Computed values

formula & symmetry & case & functional & residual resistivity ρ$_0$ [μΩ-cm] & residual resistivity per unit defect concentration [μΩ cm per % of sites] \\
\hline
Ru & P63/mmc & randomly placed Mg atoms on Ru sites, 6.2 per 100 lattice sites, atoms at rest, averaged over directions & PBEsol + Kubo-Greenwood & 37.3 & 6.0 \\
copper dialuminide & I4/mcm, no. 140 & randomly placed Mg atoms on Al sites, 2.9 defects per 100 lattice sites, i.e. 4% of the Al sublattice, static lattice, directionally averaged & LDA + Kubo-Greenwood on PBEsol geometries & 6.2 & 2.2 \\